Calculated properties

formula  case  functional  remark  result
polar o-ZrO2 with 6.25% of the cations replaced by Ca and 3.12% of the O sites left vacant as compensation  (001) film, +2% epitaxial strain, one Zr30Ca2O62 SQS supercell  r2SCAN meta-GGA  not checked against measurements; the polar phase is strongly distorted; linear only in small fields  one third of the trace of the static dielectric tensor at fixed strain 52.7; through-thickness static dielectric constant at fixed strain 89.1; static dielectric constant along the long a axis at fixed strain 24.7; ε_22^S (static) 44.2; clamped static relative permittivity along the polar axis c 89.1
monoclinic (P21/c) ZrO2 with Sc on 6.25% of the cation sites and H on 3.12% of the anion sites  stress-free, one quasi-random Zr30Sc2O62H2 cell  GGA-PBEsol  -  one third of the trace of the static dielectric tensor at fixed strain 19.9; minimum principal value of the static relative permittivity tensor at fixed strain 16.7; intermediate principal value of the clamped static dielectric tensor 20.9; ε_max^S (static, largest principal value) 22.3
tetragonal (P42/nmc) Hf0.75Zr0.25O2 with Si on 6.25% of the cation sites  stress-free, one quasi-random Hf23Zr7Si2O64 cell  r2SCAN meta-GGA  the same calculation in r2SCAN+rVV10 missed its lab check; the tetragonal cell is distorted, and is tetragonal only on average; the cell is held, and may deform if free  one third of the trace of the static dielectric tensor at fixed strain 43.3; minimum principal value of the static relative permittivity tensor at fixed strain 19.7; intermediate principal value of the clamped static dielectric tensor 47.4; ε_max^S (static, largest principal value) 62.9
monoclinic (P21/c) Hf0.5Zr0.5O2 with Ba on 6.25% of the cation sites and compensating vacancies on 3.12% of the O sites  clamped to the polar phase's (111) plane at 0% biaxial strain, in its own lowest orientation, one quasi-random Hf15Zr15Ba2O62 cell  r²SCAN+rVV10  not checked against measurements  one third of the trace of the static dielectric tensor at fixed strain 22.0; static permittivity normal to the film at fixed strain, with its long axis at about 55° to the film's normal, its twofold axis at about 55° to the film's normal and the normal within its acute angle 20.0; average ion-clamped dielectric constant ε_∞ 4.65; minimum principal value of the static relative permittivity tensor at fixed strain 17.1; intermediate principal value of the clamped static dielectric tensor 21.8; ε_max^S (static, largest principal value) 27.1